Q: What does r2SCAN+rVV10 give for SnP2S6 (R3)?
A: The average electron effective mass is 0.53 mₑ.

Q: What does r2SCAN+rVV10 give for orthorhombic Ba2Si (Pnma)?
A: The average electron effective mass is 0.30 mₑ.

Q: What does r2SCAN+rVV10 give for hexagonal BaCd2As2 (P6_3/mmc)?
A: The average electron effective mass is 0.12 mₑ.

Task: estimate the r2SCAN+D4 result for rhombohedral GeSb2Te4 (R3m).
Answer: average electron effective mass 0.27 mₑ